DFT results

## LiF (bulk) (space group Fm-3m), etch reaction LiF(s) + HNMe2(g) → Li(NMe2)(g) + HF(g)
HSE06-D3(BJ)//r2SCAN+rVV10 results
remark: only r2SCAN+rVV10 has a lab check's verdict
energy change of the overall reaction per etched atom: 4.79 eV

## dissociation of adsorbed CH2CHCH into adsorbed CHCHCH and H on the Al/Ir-terminated IrAl(110) surface
optB88-vdW//rev-vdW-DF2 results
remark: the same calculation in rev-vdW-DF2 missed its lab check
ETS − EIS, with the adsorbed reactant as initial state: 0.44 eV

## amorphous SiO2 of ordinary density, built by bond switching, reaction Si-O + NH3 → Si-NH2 + H-O of one molecule with one Si-O bond, mean over 3 typical bonds
r2SCAN+rVV10 results
remark: barely checked against measurements; the glass is a bond-switching model; probably about 0.2 eV too low, to judge by coupled cluster on molecules; at some sites the attacked bond doesn't fully break; at some sites it includes the molecule's move from another atom, where it may react more easily
ETS − E(lowest state of the molecule beside the bond): 2.07 eV

## gaseous PH2(vinyl), name: vinylphosphine
binary-encounter-Bethe (BEB) theory on Hartree-Fock orbitals with an ωB97M-V threshold results
remark: not checked against measurements
Maxwellian EII rate coefficient at kT_e = 2 eV: 3.1e-16 m³/s
Maxwellian EII rate coefficient at kT_e = 3 eV: 2.3e-15 m³/s
Maxwellian EII rate coefficient at kT_e = 5 eV: 1.4e-14 m³/s
Maxwellian EII rate coefficient at kT_e = 10 eV: 6.9e-14 m³/s

## RhCp adsorbed on Rh(211)
rev-vdW-DF2 results
shortest bond from adsorbate Rh to surface Rh: 2.54 Å
d_min(C–Rh), adsorbate C to surface Rh: 2.19 Å
intra-adsorbate Rh–C bond length: 2.10 Å
longest C-C bond length in the adsorbate: 1.48 Å

## free-standing (111) slab of monoclinic (P21/c) ZrO2 with 5 cation layers, after in-plane lattice relaxation, areas referred to the as-cut slab, bare surfaces
r2SCAN+rVV10 results
remark: not checked against measurements
lower principal in-plane strain from the bulk's lattice (positive if tensile): -2.54 %
higher principal in-plane strain from the bulk's lattice (positive if tensile): 0.32 %
energy gained by relaxing the in-plane lattice: 18.8 meV per cation

## aqueous [Fe(C3H7NO2)(OH)(H2O)4]²⁺, octahedral, sextet, ligand bound by 1 carboxyl O, protonated at amine N; ligand, in any protonation state: β-alaninate
ωB97M-V/SMD//B3LYP-D4 with no outer waters results
intrinsic atomic orbital partial charge on iron: 1.91 e
intrinsic atomic orbital charge on the β-alaninate ligand: 0.29 e
average IAO charge per water ligand: 0.09 e
IAO fragment charge of the hydroxido ligand: -0.57 e
IAO charge on the most positive H: 0.444 e
spin population on Fe: 4.32

## clean (110) surface of NiAl, surface Al atom (bonded to 6 Ni and 3 Al, and to N of the adsorbate; 0.2 Å above the adsorbate-free surface's top heavy atom) beside intact adsorbed SiH2(NMe2)2, adsorbate coverage of 1.08 per nm²
r2SCAN ΔSCF on r2SCAN+rVV10 geometries results
remark: its lab check passed, but had no case like this; its calibration, in a metal, may not carry over
Al 2p3/2 binding energy (referenced to the Fermi level, calibrated to one measured line): 72.84 eV

## Ag (space group Fm-3m), B step (close-packed, with a triangular microfacet) on the (111) surface, unreconstructed, one layer high, from the vicinal (775) surface with terraces 15.7 Å wide
RPBE on rescaled PBEsol geometries results
remark: such dipoles came out smaller than the few measured ones
dipole moment per step-edge period μ_step (positive for a work function decrease): 0.097 D

## N_O with added H near the a-Al2O3/a-InGaZn4O7 interface, at a depth of 6.4 Å in amorphous InGaZn4O7 from interface 1
HSE06 hybrid DFT results
remark: one site in one model
net spin moment of the cell at charge +4: 2 μ_B
maximum on-site spin moment from Hirshfeld partitioning, on N, charge state +4: 1.09 μ_B

## the aqueous cleavage of the Si-O bond of SiF3-OSiH3 (a cluster model of SiO2) by HF with H3O⁺, 3 further explicit waters, etchant at 1 mol/L, its parts already together, associative path
r2SCAN-D4/SMD//B3LYP-D4 results
remark: this method missed its lab check
ΔG of the reactant complex vs. separated reactants (25 °C): 25.1 kJ/mol
G_rel of the Si–F bond-forming, H-transfer transition state TS1 (25 °C, zero at separated reactants): 36.6 kJ/mol
ΔG(INT1, adduct) at 25 °C relative to separated reactants: 22.4 kJ/mol
Gibbs free energy of the second transition state (H transfer) relative to the separated reactants at 25 °C: 33.2 kJ/mol
second-intermediate free energy referenced to the free reactants (adduct, 25 °C): 33.7 kJ/mol
free energy at 25 °C of the third activated complex (cleavage of the Si-O bond) with the separated reactants taken as zero: 45.7 kJ/mol

## CCHCHCHCHC adsorbed on Si-terminated Mo5Si3(110)
r2SCAN+rVV10//rev-vdW-DF2 results
remark: the same calculation in rev-vdW-DF2 missed its lab check
ΔEf [CH4(g)/H2(g) reference]: 7.47 eV

## gas-phase reaction CH3F → CH2F + H
CCSD(T)//PBE0-D3(BJ) results
bond dissociation enthalpy, ΔH_298: 421.8 kJ/mol

## Ni adatom on freestanding perfect graphene, biaxially stretched by 6%
rev-vdW-DF2 on r2SCAN+rVV10 geometries results
remark: the same calculation in r2SCAN+rVV10 missed its lab check
adsorption energy at the most stable site, relative to the isolated atom (positive = bound): 2.15 eV
energy at the penetration transition state, referenced to the free atom: 0.98 eV

## AlHMe2 adsorbed on bare TiN(100), associative (non-dissociative) adsorption at 0.86 nm⁻²
r2SCAN+rVV10 results
Bader charge on the adsorbate (net, positive for electron loss): 0.07 e
ΔΦ: 0.22 eV

## unsupported (110) nanosheet comprising 6 cationic layers of t-Hf0.5Zr0.5O2 (P42/nmc), indexing cell: 3.6 × 3.6 × 5.2 Å, cation order: alternating Hf/Zr planes, biaxial strain: -1.5%, adsorbates: none
r2SCAN on r2SCAN+rVV10 geometries results
remark: not checked against measurements; it may have no barrier to the lower form; only metastable
surface energy γ (mean of both faces, relative to the equally strained crystal): 1.81 J m⁻²
ΔE vs. unstrained bulk m-phase (P21/c): 623.9 meV per cation
absolute value of the vacuum-level discontinuity across the film: 0.01 eV